Calculated properties

Compound; Case; Method; Remark; log10 of the net rate per site in s⁻¹ at 150 °C, for this reaction in the absence of competing ones; log10 of the net rate per site in s⁻¹ at 250 °C, for this reaction in the absence of competing ones; log10 of the net rate per site in s⁻¹ at 350 °C, for this reaction in the absence of competing ones
bare TiN(100); "reaction Ru(dmbd)(CO)3 → Ru(CO)3* + dmbd* (Ru(dmbd)(CO)3 = tricarbonyl(2,3-dimethylbutadiene)ruthenium) at a full inhibitor layer of ethanol (bound by EtOH → C2H5O* + ½ H2; 6.7 per nm²), less one molecule per cell,, 1.78 nm² cell, gas at 10 Pa"; transition-state theory on optB88-vdW//r²SCAN+rVV10; "not checked against measurements; a by-product's leaving isn't counted; a structure isn't fully relaxed; from a constrained structure, not a true saddle; its electronic state is in doubt; the product can fall back, so it assumes a further step that takes 1 s; with estimated vibrations"; -29.4; -26.5; -24.5